Simulation summary

Formula, Case, Functional, Remark, Energy change on segregation from the lowest-energy site in bulk Ru (negative if energetically favourable) [eV]
Y diffusion along the (101̄1)[12̄10] symmetric tilt grain boundary in hcp Ru, -, r2SCAN, this method missed its lab check, -0.77
B diffusion along the coincident-site Ru(0001)/TiN(111) heterointerface (N-terminated TiN), "matched at 16:13 surface cells, rotated by 13.9°, TiN strained by 0.3% and 0.3%", r2SCAN, this method missed its lab check; an idealized interface, -0.70
Si diffusion along the coincidence interface of Ru(0001) with Si-terminated 3C-SiC(111), "matched at 4:3 surface cells, rotated by 30°, SiC strained by 1.4% and 1.4%", PBEsol, the same calculation in r2SCAN missed its lab check; an idealized interface, -0.40
Mo diffusion along the coincidence interface of Ru(0001) with Ta-terminated WC-type TaN(0001), "matched at 16:13 surface cells, rotated by 13.9°, TaN strained by 2.2% and 2.2%", RPBE, "the same calculation in r2SCAN missed its lab check; an idealized interface; metastable, as the host can rebuild around the defect", -0.11
Cu diffusion along the coincidence interface of Ru(0001) with β-Si3N4(0001), "matched at 25:3 surface cells, rotated by 30°, Si3N4 strained by 2.6% and 2.6%", PBEsol, the same calculation in r2SCAN missed its lab check; an idealized interface, -0.95